Computed values

At the r2SCAN level, V6PtSb (vanadium platinum antimonide) [Pm-3] shows a magnetic moment of 0.00 μB/atom.

According to r2SCAN, PrNiB4 [I4/mmm] has a permittivity at 633 nm (ε1) of 1.8 and a permittivity at 633 nm (ε2) of 16.

According to r2SCAN, the 99Ru Mössbauer effect in intermetallic La2RuCu [P21/m] has an isomer shift against Ru metal (Ru) of 0.13 mm/s, a quadrupole coupling (Ru) of -0.51 mm/s, a field gradient Vzz (Ru) of -6.52 ×10²¹ V/m² and a field gradient's asymmetry (Ru) of 0.44.

According to r2SCAN, intermetallic ScRuPtIn [F-43m] has an interband ε2 (0.5 eV) of 49, an interband ε2 (0.75 eV) of 47, an interband ε2 (1 eV) of 43, an interband ε2 (1.25 eV) of 35, an interband ε2 (1.5 eV) of 24 and an interband ε2 (2 eV) of 15.